Computed values

Compound  Symmetry  System  Method  Result  measured
zinc-blende niobium nitride  F-43m  under 1.5 GPa pressure  HSE06  calculated electronic band gap 0.0 eV  NbN (δ, cubic, Fm-3m) at ambient pressure: band gap 0 eV (a metal, no gap)
orthorhombic C<sub>2</sub>N<sub>2</sub>Te<sub>3</sub>  Pnma  -  r2SCAN+D3(BJ)  crystallographic density D<sub>x</sub> 4.037 g cm⁻³; average nearest-neighbor distance 1.643 Å; cell parameter a 10.21 Å; lattice parameter b 14.66 Å; length of lattice vector c 4.778 Å; average Te-site bond length (first coordination sphere) 2.394 Å  -
chalcopyrite MgSiN2  I-42d  +2.4% biaxial strain in the (001) plane  LAK  energy relative to the unstrained structure 7.363 meV atom⁻¹; mean in-plane stress σ<sub>∥</sub> (positive = tensile) 4.573 GPa  -
triclinic ordered NaAl<sub>0.25</sub>Ga<sub>0.75</sub>O<sub>2</sub>  P1  -  HSE06  calculated electronic band gap 4.9 eV  -